[PBEsol+DMFT at 600 K, paramagnetic] lithium nickel oxide in P2_1/c, double counting: following, kelvin: 600: largest long-time local moment (z component, paramagnetic DMFT) = 1.0 μ_B, largest equal-time local moment along one axis in DMFT = 1.36 μ_B
[DFT (r2SCAN)] K2Pd3O6 in P-1 (remark: the magnetic order is undecided): max. atomic moment = 0.50 μ_B, magnetic polarization J = 0.00 T, E(lowest non-FM order) − E(FM) = -1 meV per magnetic atom
[DFT (PBE)] CrVO4-type indium vanadate: total magnetic moment per atom = 0.00 Bohr magnetons per atom
[DFT (r2SCAN)] YIr2B2C in I4/mmm: formation energy per atom = -0.64 eV per atom
[DFT (PBE)] Cs2Tl7I9 in Fmmm: ρ = 3.40 g/cm3, E_compound − E_competing phases = 51 meV atom⁻¹, E_coh per atom = 2.34 eV per atom
[DD-r²SCANH with spin-orbit coupling] Bi3O4F in P2/c: difference between the lowest direct and fundamental band gaps (E_dir − E_g) in DD-r2SCANH = 0.25 eV
[DFT (PBE)] Ti6IrSb in Pm-3: calculated VBM–CBM gap = 0.00 eV
[DFT (r2SCAN)] UHfTa2C4 in P63/mmc: formation energy per atom = -0.77 eV per atom